Calculated properties

Calculations on chalcopyrite MgGeP2 with PBE yield an a-axis lattice constant of 5.796 Å, a cell length c of 10.73 Å, a crystal density of 2.926 g/cm³, a mean nearest-neighbour distance of 2.404 Å and a shortest interatomic distance of 2.355 Å. When MgGeP2 (sphalerite, F-43m) is measured, the density is 2.92 g/cm³ (298 K, X-ray).